| crystal | symmetry | system | functional | DOS near EF (about ±0.4 eV) [states/eV per atom] | degree of spin polarisation around EF [%] | largest atomic spin magnetic moment [Bohr magnetons] | total energy per atom referenced to zero strain [meV atom⁻¹] | σ (uniaxial, tension positive) [GPa] |
|---|---|---|---|---|---|---|---|---|
| tetragonal PdNiCo4Y6 | I4/mmm | +2.4% uniaxial strain along [100] | r2SCAN meta-GGA | 0.469 | 19.61 | 1.380 | 4.254 | 2.789 |